Calculated properties

## Fe6Al2GaB6 (space group C2/m)
rMS-RPBEl results
remark: doubtful: it includes the strain energy of another functional's geometry
excess enthalpy over a mechanical mixture of Cmmm Fe2AlB2 and Cmmm Fe2GaB2: -1.954 meV atom⁻¹